Within r2SCAN with HSE06 band edges, interstitial Cu in enargite-type Cu3PS4 (optimal growth conditions for forming the defect) (remark: further charges may be stable) is found to have a formation energy at the VBM for charge state +1 of 0.54 eV, a formation energy at the VBM for charge state 0 of 2.06 eV and a formation energy at the VBM for charge state -1 of 3.52 eV.

Within r2SCAN with HSE06 band edges, interstitial H in ZnSb2O4 [P42/mbc] (in the growth that favours it most) is found to have a formation energy at the VBM for charge state +1 of -1.06 eV and a formation energy at the VBM for charge state -1 of 4.42 eV.

Within r2SCAN with HSE06 band edges, a substitutional Sb impurity at the Si site in alpha-quartz SiO2 (optimal growth conditions for forming the defect) is found to have a formation energy at the VBM for charge state +1 of -1.03 eV, a formation energy at the VBM for charge state 0 of 2.43 eV, a formation energy at the VBM for charge state -1 of 6.67 eV and a formation energy at the VBM for charge state -2 of 14.88 eV.

Within r2SCAN with HSE06 band edges, a missing Rh atom in P1 Rh1 Se1 [P2_13, No. 198] (optimal growth conditions for forming the defect) (remark: further charges may be stable) is found to have a formation energy at the VBM for charge state -3 of 6.27 eV.